Calculations on a Va_Cl⁰ center (site 1 of 2) in AgScNa2Cl6 (R3) (30-atom supercell, elemental reference states) with PBEsol yield a defect formation energy of 4.1 eV.
With HSE06, we obtain for perovskite GaLuO3 (Pnma) a calculated smallest direct gap of 5.715 eV.
With HSE06, we obtain for a neutral Nb vacancy (site 2 of 2) in Ti4Nb3N7 (C2/m) (42-atom cell, from the pure elements) (remark: doubtful: it includes the strain energy of another functional's geometry) a defect formation energy of 1.2 eV.
Calculations on a Pb_Sn center in CoSn2 (cobalt distannide) (I4/mcm) (1 out of 16) with LDA (remark: doubtful: it includes the strain energy of another functional's geometry) yield a substitution energy E_sub of 0.7 eV.
Calculations on W substituting for Mo (next to 2 Mo, 6 Si and 4 Ta) in TiMo2TaSi4 (Pmm2) (1 in 8) with r2SCAN yield an a-axis lattice constant of 3.112 Å, a b of 7.947 Å, a lattice parameter c of 4.804 Å, an average nearest-neighbor distance at the 12-coordinate dopant site of 2.779 Å and an atomic volume change ΔΩ/Ω_0 of 0.033 %.
Calculations on Cu2NiSiO5 (C2/m) with PET-OMat-S (machine-learned potential) yield a bulk modulus B_0 of 115 GPa.
Calculations on the (010) face of HgBeS2 (Pmn21) (d_slab = 15.3 Å) with PBEsol yield an E_surf of 0.3 J/m2.
Calculations on Pt3TeSSe4 (P3m1) with HSE06+D3(BJ) yield a density of electronic states g(E) within roughly 0.4 eV on either side of the Fermi level of 0.155 states/eV per atom.
Calculations on a Va_Ag⁰ center (site 1 of 3) in Ag5IrSc6 (C2/m) (periodic cell with 36 atoms) with r²SCAN+rVV10 yield a density of electronic states g(E) within roughly 0.4 eV on either side of the Fermi level of 0.751 states/eV per atom.
With r2SCAN, we obtain for a Hf_In⁰ center in InZn3Hf2 (Fmmm) (periodic cell with 36 atoms) a density of electronic states g(E) within roughly 0.4 eV on either side of the Fermi level of 0.475 states/eV per atom.
With r²SCAN+rVV10, we obtain for a Br_Se center (site 3 of 4) in GeSb4Se7 (P-3m1) (1 out of 28) a substitution energy E_sub of 0.2 eV.
With PBEsol, we obtain for a Rh_Co⁰ center in CoRhY2C (P4/mmm) (30-atom supercell, elemental reference states) a defect formation energy of 0.0 eV.
Calculations on Mg5Ag6Pb (C2/m) with HSE12s yield a calculated band-gap energy of 0.0 eV.
Calculations on an Au_Mg center in ordered Mg0.5Zn0.5Ag (Fm-3m) (1 out of 8) with r2SCAN yield an a-axis lattice constant of 6.425 Å, an average nearest-neighbor distance at the 8-coordinate dopant site of 2.795 Å and an atomic volume change ΔΩ/Ω_0 of 0.190 %.
With TM, we obtain for a Br_Se center (site 5 of 5) in Pt3ZrSe5Te3 (P3m1) (1 out of 15) a density of electronic states g(E) within roughly 0.4 eV on either side of the Fermi level of 0.375 states/eV per atom.
With PBEsol, we obtain for WSrO3 (Imma) (remark: doubtful) a mean nearest-neighbor separation of 2.134 Å.
Calculations on a Mo_Co center in fluorite-type cobalt disilicide (Fm-3m) (1 out of 8) with r2SCAN yield a substitution energy E_sub of 2.0 eV.
With r²SCAN+D3(BJ)-ATM, we obtain for a Ga_B center in Ru2Y2BSi2 (C2/m) (1 out of 4) a substitution energy E_sub of 1.7 eV.
Calculations on NiPdScSi3 (C2/m) with r2SCAN yield an a-axis lattice constant of 5.449 Å, a b of 5.446 Å and a lattice parameter c of 12.39 Å.
Calculations on Rh5Ru3 (Pmm2) with BEEF-vdW yield a density of electronic states g(E) within roughly 0.4 eV on either side of the Fermi level of 1.277 states/eV per atom.
With optB88-vdW, we obtain for a Hf_Cu⁰ center (13-fold site) in ordered Hf0.5Ti1.5Cu (P4mm) (periodic cell with 24 atoms) a density of electronic states g(E) within roughly 0.4 eV on either side of the Fermi level of 0.957 states/eV per atom.
With WC, we obtain for a Va_Mo⁰ center (site 1 of 2) in MoZrN2 (R-3) (48-atom supercell, elemental reference states) (remark: doubtful: it includes the strain energy of another functional's geometry) a defect formation energy of 2.0 eV.
With PBEsol, we obtain for Ba2GeO4 (barium orthogermanate) (P21/m) a calculated band-gap energy of 4.0 eV.
Calculations on Mn4Co8PbSb3 (Pm-3m) with r2SCAN yield a ΔH_f of -0.1 eV/atom.
With HSE06, we obtain for a neutral Y vacancy in YScInN3 (P2/m) (24-atom cell) (remark: doubtful: the run may have ended in a false, metastable or unconverged electronic or spin state) a calculated largest spacing between adjacent energy levels near the Fermi level of 1.548 eV, a total spin magnetic moment of the cell of 1 μ_B and a maximum site-projected spin moment of 0.441 μ_B.
With r2SCAN, we obtain for a Ga_Si center (5-fold site) in Ir4NbY2Si3 (P-4m2) (1 out of 12) an a-axis lattice constant of 4.095 Å, a lattice parameter c of 10.38 Å, an average nearest-neighbor distance at the 5-coordinate dopant site of 2.500 Å and an atomic volume change ΔΩ/Ω_0 of 0.544 %.
With LDA, we obtain for a (100) thin film of Al3Ag4 (roughly 11 Å in thickness, corresponding to a {211} face of the cubic parent) a vacuum work function of 4.6 eV.
Calculations on the (001) face of IrSr2N2 (I4/mmm) (d_slab = 6.2 Å) with r2SCAN yield a mean nearest-neighbor separation of 2.213 Å, a slab thickness between the outermost nuclei of 3.729 Å and a minimum distance between any two atoms of 1.849 Å.
With r2SCAN, we obtain for a Cd_Zn center (site 2 of 3) in GaZn5Ca6 (C2/m) (1 out of 15) an a-axis lattice constant of 5.142 Å, a b of 15.44 Å, a lattice parameter c of 7.418 Å, an average nearest-neighbor distance at the 8-coordinate dopant site of 3.224 Å and an atomic volume change ΔΩ/Ω_0 of 0.820 %.
Calculations on GaRh2La2 (Cmce) with HSE06 yield a density of electronic states g(E) within roughly 0.2 eV on either side of the Fermi level of 0.659 states/eV per atom.
With r2SCAN, we obtain for the (110) face of SnMgSb2 (I-42d) (d_slab = 9.2 Å) an E_surf of 0.5 J/m2.
Calculations on PdPt4Fe5 (P2/m) with r2SCAN yield a ΔH_f of -0.3 eV/atom.